Simulation summary

Calculations on a nanosheet of GeBiSbSe4 with MS2 (remark: doubtful) yield an ionization potential of 5.75 eV.

With SevenNet-0 (machine-learned potential), we obtain for RbCuC2 in P42/mmc an elastic constant C44 of 3.91 GPa and a ν (Hill average) of 0.284.

Calculations on Zn6S3SeTe2 in Cm, No. 8 with PET-MAD-S 1.6 (machine-learned potential) yield a heat of formation of -0.79 eV/atom.

Calculations on NiAuCu2In8 in I4/mmm with MS-PBEl yield a calculated band gap E_g of 0.00 eV.

Calculations on La3RuGa in Fmmm (+3% shear strain between [001] and [100]) with r²SCAN yield a mean density of states in a window of roughly ±0.2 eV centred on E_F of 0.661 states/eV per atom, an energy relative to the unstrained structure of 0.855 meV per atom and a shear stress τ of 0.338 GPa.

Calculations on K5CuP2 in R-3m with HSE06 yield a crystal density of 2.269 g/cm³, an average nearest-neighbor distance of 2.941 Å, a lattice constant a of 5.604 Å, a lattice parameter c of 25.92 Å and an average distance from the P site to the atoms in its nearest-neighbour shell of 2.237 Å.

With SevenNet-0 (machine-learned potential), we obtain for Fe6CN2 in P-31m a softest optical mode frequency at q = 0 (negative if unstable) of 121.4 cm^-1.

With PET-OMAD-S (machine-learned potential), we obtain for Zr2TaNbGe2 in Immm (-1.2% biaxial strain in the (001) plane) a volume per atom of 17.9 Å^3/atom.

With optB88-vdW, we obtain for α-molybdenum diboride in P6/mmm, No. 191 (+3% biaxial strain parallel to (11-20), zero out-of-plane strain) a mean density of states in a window of roughly ±0.2 eV centred on E_F of 0.583 states/eV per atom, an average Fermi velocity of 5.614 10⁵ m/s, an energy relative to the unstrained structure of 32.47 meV per atom and an average in-plane stress (σ_xx + σ_yy)/2 (tensile > 0) of 18.07 GPa.

With SevenNet-0 (machine-learned potential), we obtain for ordered Mg0.5Zn0.5SnP2O8 in C2/m, No. 12 a volume per atom of 12.1 Å^3/atom.

With vdW-DF3-opt1, we obtain for CaAu2Se2 (calcium gold selenide) in P-3m1, No. 164 a calculated band gap E_g of 0.00 eV.

Calculations on La2Pt2Pd2P3 (lanthanum platinum palladium phosphide) in I-4m2, No. 119 with PET-MAD-S 1.6 (machine-learned potential) yield a Voigt–Reuss–Hill shear modulus of 43.73 GPa, a Hill-averaged Young's modulus of 117.3 GPa, an elastic constant C11 of 189.7 GPa, an elastic constant C12 of 94.11 GPa, an elastic constant C13 of 84.62 GPa and an elastic constant C33 of 201.9 GPa.

Calculations on N (elemental nitrogen) in C222_1, No. 20 (1.5 GPa) with r2SCAN+D4 yield a median optical transition energy E_med of 11.84 eV.

With HSE06+D3(BJ), we obtain for TiSn2NbTe8 (titanium tin niobium telluride) in P3m1, No. 156 a calculated band gap E_g of 0.00 eV.

With PBEsol, we obtain for AlAu3O6 in P-1 (remark: doubtful: it relaxed to a cell whose proportions differ from the given one's by over 8%; without LO-TO splitting) a top zone-centre optical mode of 774 cm^-1.

With GLLB-SC, we obtain for ordered W0.5Mo0.5S1.25Te0.75 in P3m1, No. 156 (-2.4% [11-20] uniaxial strain, lateral dimensions fixed) a calculated band gap E_g of 0.34 eV.